Computed values

gas-phase dissociation RuMe(CO)2 → Ru(CO)2 + CH3 | r2SCAN-D4//ωB97X-D3(BJ) (remark: not checked against measurements) | BDE at 0 K: 2.14 eV
gas-phase dissociation Zn(NEt2) → Zn + NEt2 | ωB97M-V//ωB97X-D3(BJ) (remark: not checked against measurements) | BDE at 0 K: 0.39 eV
gas-phase bond fission of RhI3 yielding RhI2 + I | CCSD(T)//ωB97X-D3(BJ) (remark: not checked against measurements; some of this molecule's thresholds have a large triples correction; includes a large, rough spin-orbit shift; a ground state's spin is unsure) | BDE at 0 K: 1.74 eV
the gas-phase dissociation nPrCHO → CH2CH2CHO + CH3, parent molecule: butanal | ωB97M-V//ωB97X-D3(BJ) (remark: not checked against measurements) | BDE at 0 K: 3.78 eV
the gas-phase dissociation ReF2 → ReF + F | CCSD(T)//ωB97X-D3(BJ) (remark: not checked against measurements; a ground state's spin is unsure) | BDE at 0 K: 5.33 eV
the gas-phase dissociation ZnH(SH) → ZnH + SH | B2GP-PLYP-D3(BJ)//ωB97X-D3(BJ) (remark: not checked against measurements) | BDE at 0 K: 3.62 eV
gas-phase bond fission of MoOFCl yielding MoFCl + O | B2GP-PLYP-D3(BJ)//ωB97X-D3(BJ) (remark: not checked against measurements) | BDE at 0 K: 6.93 eV
gas-phase bond fission of RuO2Br yielding RuO2 + Br | CCSD(T)//ωB97X-D3(BJ) (remark: not checked against measurements; some of this molecule's thresholds have a large triples correction) | BDE at 0 K: 2.82 eV